GGA-PBEsol predicts that tetragonal RhYPO (P4/nmm, #129) has a density of states within about 0.2 eV of the Fermi level of 0.474 states/eV per atom.